Within HSE06, PdCr2O6 (palladium chromium oxide) (Pnnm) is found to have a calculated direct band gap of 2.15 eV.
RbMo(SO4)2 (P-3) was studied in r2SCAN+U, where its mean atomic spin moment of molybdenum including its induced spin density equals 3 Bohr magnetons.